Simulation summary

Calculations on a Hf atom (bonded to 3 N and 5 C) of intact adsorbed HfCp(NMe2)3 on clean InP(110) slab (coverage 0.68 × 10¹⁴ cm⁻²) with r2SCAN+rVV10 yield a shortest bond length Hf-N of 2.02 Å, a longest bond length Hf-N of 2.22 Å, a shortest bond length Hf-C of 2.49 Å, a longest bond length Hf-C of 2.54 Å and a height above the adsorbate-free surface's top heavy atom of 3.4 Å.

Calculations on a Hf atom (in C8H21HfN2S; bonded to 2 N and S, and to 2 O of the surface) of the adsorbed product of the step O-Hf(NEt2)3* + H2S → O-Hf(NEt2)2(SH)* + HNEt2 (earlier: Hf(NEt2)4 binds at O-H and loses NEt2 as HNEt2) on (101) face of alpha-cristobalite SiO2 carrying 4.9 hydroxyls per square nanometre as single silanols (coverage 0.61 × 10¹⁴ cm⁻²) with r2SCAN+rVV10 (remark: the product may have lower forms) yield a shortest bond length Hf-N of 2.01 Å, a longest bond length Hf-N of 2.03 Å, a bond length Hf-S of 2.51 Å, a shortest bond length Hf-O (to the surface) of 1.98 Å, a longest bond length Hf-O (to the surface) of 2.47 Å and a height above the adsorbate-free surface's top heavy atom of 1.4 Å.